First-principles data

Within rev-vdW-DF2, the reaction of adsorbed cyclo[C(CHCH)CHCHCHCH] with adsorbed O to adsorbed cyclo[C(CHCH)CCHCHCH] and OH on Rh(211) is found to have a TS C···H distance (bond cleavage) of 1.43 Å, a H-O bond length in the transition state (forming bond) of 1.31 Å, a transition-state imaginary-mode wavenumber with immobile slab atoms, sign dropped of 1654 cm⁻¹, a Q_ads^TS (Bader, net) of -1.10 e and a ZPE difference between transition state and initial state of -0.21 eV.

Within rev-vdW-DF2, cyclo[C(C(CH3)2)CH(O)CHC(CH2)CHCH](ads) + O(ads) → cyclo[C(C(CH2)(CH3))CH(O)CHC(CH2)CHCH](ads) + OH(ads) on Ru(0001) is found to have a TS C···H distance (bond cleavage) of 1.49 Å, a H-O bond length in the transition state (forming bond) of 1.34 Å, a transition-state imaginary-mode wavenumber with immobile slab atoms, sign dropped of 1473 cm⁻¹, a Q_ads^TS (Bader, net) of -1.69 e and a ZPE difference between transition state and initial state of -0.18 eV.

Within rev-vdW-DF2, the reaction cyclo[CH2CH2CH2CH2CH2CH]* → cyclo[CH2CH2CH2CH2CHCH]* + H* on Si-terminated C49-TiSi2(021) (axes a < c < b) is found to have a TS C···H distance (bond cleavage) of 1.90 Å, a transition-state imaginary-mode wavenumber with immobile slab atoms, sign dropped of 455 cm⁻¹, a Q_ads^TS (Bader, net) of -1.34 e and a ZPE difference between transition state and initial state of -0.19 eV.

Within rev-vdW-DF2, the reaction W(N(CH3)2)2* → W(CH3NCH2)(N(CH3)2)* + H* on W(110) is found to have a TS C···H distance (bond cleavage) of 1.53 Å, a transition-state imaginary-mode wavenumber with immobile slab atoms, sign dropped of 1058 cm⁻¹, a Q_ads^TS (Bader, net) of -0.86 e and a ZPE difference between transition state and initial state of -0.17 eV.

Within rev-vdW-DF2, the reaction CCH2CHC* + O* → CCHCHC* + OH* on Ir(211) is found to have a TS C···H distance (bond cleavage) of 1.43 Å, a H-O bond length in the transition state (forming bond) of 1.23 Å, a transition-state imaginary-mode wavenumber with immobile slab atoms, sign dropped of 1476 cm⁻¹, a Q_ads^TS (Bader, net) of -1.14 e and a ZPE difference between transition state and initial state of -0.14 eV.

Within rev-vdW-DF2, the reaction CH3C(CH2)CH3* → CH3C(CH2)CH2* + H* on Si-terminated tetragonal WSi2(112) is found to have a TS C···H distance (bond cleavage) of 1.38 Å, a transition-state imaginary-mode wavenumber with immobile slab atoms, sign dropped of 861 cm⁻¹, a Q_ads^TS (Bader, net) of -0.58 e and a ZPE difference between transition state and initial state of -0.17 eV.

Within rev-vdW-DF2, the conversion of adsorbed CH3C(O)NCH2 and adsorbed oxygen into adsorbed CH3C(O)NCH and adsorbed OH on Ni(111) is found to have a TS C···H distance (bond cleavage) of 1.42 Å, a H-O bond length in the transition state (forming bond) of 1.27 Å, a transition-state imaginary-mode wavenumber with immobile slab atoms, sign dropped of 1573 cm⁻¹, a Q_ads^TS (Bader, net) of -1.31 e and a ZPE difference between transition state and initial state of -0.17 eV.

the reaction Mo(N(CH3)2)4* → Mo(CH3NCH2)(N(CH3)2)3* + H* on Mo(110) precovered with 11.4 H per nm² (1.75 nm² cell) was studied in rev-vdW-DF2, where its TS C···H distance (bond cleavage) equals 1.52 Å, its transition-state imaginary-mode wavenumber with immobile slab atoms, sign dropped equals 713 cm⁻¹, its Q_ads^TS (Bader, net) equals -0.76 e and its ZPE difference between transition state and initial state equals -0.17 eV.

Within rev-vdW-DF2, the reaction CH3CH* → CH3C* + H* on Al-terminated γ-TiAl(110) is found to have a TS C···H distance (bond cleavage) of 1.65 Å, a transition-state imaginary-mode wavenumber with immobile slab atoms, sign dropped of 925 cm⁻¹, a Q_ads^TS (Bader, net) of -1.99 e and a ZPE difference between transition state and initial state of -0.15 eV.

*CH3CHCH → *CH3CCH + *H on RuAl(100) (Al-terminated) was studied in rev-vdW-DF2, where its TS C···H distance (bond cleavage) equals 1.86 Å, its transition-state imaginary-mode wavenumber with immobile slab atoms, sign dropped equals 607 cm⁻¹, its Q_ads^TS (Bader, net) equals -2.15 e and its ZPE difference between transition state and initial state equals -0.17 eV.

Within rev-vdW-DF2, C2H5* → CH3CH* + H* on Si/Ti-terminated Ti5Si3(0001) (remark: the program warned about an electronic state; the barrier may be too low, as DFT didn't follow the whole path) is found to have a TS C···H distance (bond cleavage) of 1.96 Å, a transition-state imaginary-mode wavenumber with immobile slab atoms, sign dropped of 553 cm⁻¹ and a ZPE difference between transition state and initial state of -0.17 eV.

CH3* dissociation to CH2* + H* over the hexagonal MoSi2(10-11) surface with Si termination was studied in rev-vdW-DF2, where its TS C···H distance (bond cleavage) equals 1.72 Å, its transition-state imaginary-mode wavenumber with immobile slab atoms, sign dropped equals 880 cm⁻¹, its Q_ads^TS (Bader, net) equals -1.03 e and its ZPE difference between transition state and initial state equals -0.15 eV.

the reaction CoCp2* → Co(cyclo[CCHCHCHCH])(Cp)* + H* on Al/Co-terminated CoAl(110) was studied in rev-vdW-DF2, where its TS C···H distance (bond cleavage) equals 1.48 Å, its transition-state imaginary-mode wavenumber with immobile slab atoms, sign dropped equals 664 cm⁻¹, its Q_ads^TS (Bader, net) equals -0.22 e and its ZPE difference between transition state and initial state equals -0.07 eV.

the reaction Ni(CH2CHCH2)* → Ni(CH2CHCH)* + H* on Ni/Si-terminated NiSi(111) was studied in rev-vdW-DF2 (remark: the barrier may be too low, as DFT didn't follow the whole path), where its TS C···H distance (bond cleavage) equals 1.75 Å, its transition-state imaginary-mode wavenumber with immobile slab atoms, sign dropped equals 866 cm⁻¹, its Q_ads^TS (Bader, net) equals -0.96 e and its ZPE difference between transition state and initial state equals -0.16 eV.

dissociation of adsorbed Cu(C2H5) into Cu(C2H4)* and H* on Al-terminated θ-CuAl2(001) was studied in rev-vdW-DF2 (remark: the barrier may be too low, as DFT didn't follow the whole path), where its TS C···H distance (bond cleavage) equals 1.52 Å, its transition-state imaginary-mode wavenumber with immobile slab atoms, sign dropped equals 981 cm⁻¹, its Q_ads^TS (Bader, net) equals -0.82 e and its ZPE difference between transition state and initial state equals -0.13 eV.

CH3CH(O)CH2NCH2_ad → CH3CH(O)CH2NCH_ad + H_ad on δ-Ni2Si (100) (Ni-terminated, axes b < a < c) was studied in rev-vdW-DF2, where its TS C···H distance (bond cleavage) equals 1.70 Å, its transition-state imaginary-mode wavenumber with immobile slab atoms, sign dropped equals 812 cm⁻¹, its Q_ads^TS (Bader, net) equals -1.08 e and its ZPE difference between transition state and initial state equals -0.16 eV.

CH3NH(ads) → CH2NH(ads) + H(ads) on Si-terminated PtSi(011) (axes b < a < c) was studied in rev-vdW-DF2, where its TS C···H distance (bond cleavage) equals 1.72 Å, its transition-state imaginary-mode wavenumber with immobile slab atoms, sign dropped equals 697 cm⁻¹, its Q_ads^TS (Bader, net) equals -0.80 e and its ZPE difference between transition state and initial state equals -0.12 eV.

Within rev-vdW-DF2, dissociation of adsorbed CH3CHCH2 into adsorbed CH3CHCH and an adsorbed H atom on Si-terminated MnP-type RhSi(011) (axes b < a < c) is found to have a TS C···H distance (bond cleavage) of 1.69 Å, a transition-state imaginary-mode wavenumber with immobile slab atoms, sign dropped of 795 cm⁻¹, a Q_ads^TS (Bader, net) of -1.22 e and a ZPE difference between transition state and initial state of -0.16 eV.

*CH3CH2CH2CH2 → *CH3CH2CH2CH + *H on Al3Ti(110) (Al-terminated) was studied in rev-vdW-DF2, where its TS C···H distance (bond cleavage) equals 1.70 Å, its transition-state imaginary-mode wavenumber with immobile slab atoms, sign dropped equals 790 cm⁻¹, its Q_ads^TS (Bader, net) equals -1.72 e and its ZPE difference between transition state and initial state equals -0.18 eV.

the reaction CH4* → CH3* + H* on Al/Ni-terminated NiAl(110) precovered with 5.3 CH3 per nm² (0.94 nm² cell) was studied in rev-vdW-DF2, where its TS C···H distance (bond cleavage) equals 1.56 Å, its transition-state imaginary-mode wavenumber with immobile slab atoms, sign dropped equals 1049 cm⁻¹, its Q_ads^TS (Bader, net) equals -0.25 e and its ZPE difference between transition state and initial state equals -0.13 eV.

the loss of one H atom from adsorbed CH3CH to the Cu(111) surface, leaving CH2CH* and H* was studied in rev-vdW-DF2, where its TS C···H distance (bond cleavage) equals 1.59 Å, its transition-state imaginary-mode wavenumber with immobile slab atoms, sign dropped equals 1015 cm⁻¹, its Q_ads^TS (Bader, net) equals -0.49 e and its ZPE difference between transition state and initial state equals -0.15 eV.

the conversion of adsorbed CH3N(C)CHCN(CH2)CH3 and adsorbed oxygen into adsorbed CH3N(C)CHCN(CH)CH3 and adsorbed OH on Co(0001) was studied in rev-vdW-DF2, where its TS C···H distance (bond cleavage) equals 1.44 Å, its H-O bond length in the transition state (forming bond) equals 1.26 Å, its transition-state imaginary-mode wavenumber with immobile slab atoms, sign dropped equals 1512 cm⁻¹, its Q_ads^TS (Bader, net) equals -1.63 e and its ZPE difference between transition state and initial state equals -0.14 eV.

CH2C* → CHC* + H* on Al/Rh-terminated RhAl(110) was studied in rev-vdW-DF2, where its TS C···H distance (bond cleavage) equals 1.51 Å, its transition-state imaginary-mode wavenumber with immobile slab atoms, sign dropped equals 815 cm⁻¹, its Q_ads^TS (Bader, net) equals -1.02 e and its ZPE difference between transition state and initial state equals -0.16 eV.